Computed values

C2H6NiO6 in P21/c
functional: r2SCAN+U+rVV10
distance to the next valence band of its spin: 0.01 eV

SrPd4AlSn2 in R-3m
functional: r²SCAN
states at the Fermi level: 0.41 per eV per atom

C4H6NO5Rh in P21/c
functional: r2SCAN with spin–orbit coupling
valence spin splitting: 0.00 meV
valence spin splitting coefficient α: 0.00 eV Å
conduction spin splitting: 0.00 meV
conduction spin splitting coefficient α: 0.00 eV Å

AgGe2SiP4 in Fmm2
functional: r²SCAN
electrons per atom (filled shells, Ag 4d): 9.7
band centre from the Fermi level (filled shells, Ag 4d): -5.19 eV
electrons per atom (filled shells, Ge 4s): 1.4
band centre from the Fermi level (filled shells, Ge 4s): -10.02 eV
electrons per atom (filled shells, Ge 4p): 2.4
electrons per atom (filled shells, Si 3p): 2.4